According to rev-vdW-DF2, YZrCu2 (Fm-3m) (remark: doubtful) has a net moment of 0.00 μB/atom. According to GGA-PBEsol, argutite (germania) has a lowest optical phonon at the zone centre (negative if imaginary) of 147.6 cm⁻¹. At the AM05 level, AgLuZn (No. 189) (remark: doubtful) shows a density of states within about 0.2 eV of the Fermi level of 0.592 states/eV per atom. According to GGA-PBEsol, WInO4 (No. 14) (under uniaxial strain of -1.2% in the [100] direction) has a lowest optical phonon at the zone centre (negative if imaginary) of 82.17 cm⁻¹. At the HSE06 level, CaRh2GaSi (I4mm) (at 5 GPa) shows a volume of 16.7 Å³/atom. At the r²SCAN level, Zr3NbV4Ge4 (I4mm) (remark: without LO-TO splitting) shows a top optical phonon of 318 cm-1. According to HSEsol, CoIn4 (No. 221) has a theoretical band gap of 0.00 eV. At the GGA-PBEsol level, MgRhPdZn (No. 216) shows an elastic constant C44 of 90.39 GPa, a Drude plasma energy (mean over directions) of 5.399 eV, a resistivity times mean free path, ρλ (mean over directions) of 13.96 10⁻¹⁶ Ω m², a Poisson's ratio (Hill average) of 0.301, a longitudinal speed of sound in a polycrystal of 5.218 km/s and a transverse speed of sound in a polycrystal of 2.783 km/s.